With PBEsol, we obtain for O_i at the asymmetric 64° GB (8 $\bar{9}$ 1 12)/(3 2 $\bar{5}$ $\bar{1}$8), hcp Ru (number 151 of 159 candidate sites, most stable first, ranked by a machine-learned force field, solute areal density 0.8 nm⁻²) (remark: not checked against measurements) an impurity segregation energy from the most stable site in the ruthenium bulk (negative if the impurity is bound) of 0.29 eV.